Computed values

At the PET-OMAD-S (machine-learned potential) level, TaW2N3 in R32 shows a bulk modulus of 350 GPa.
According to r²SCAN+D3(BJ)-ATM, CdHgC4N4Se3S in P1 has a mean electronic relative permittivity of 3.520 and a long-wavelength refractive index (mean over directions) of 1.876.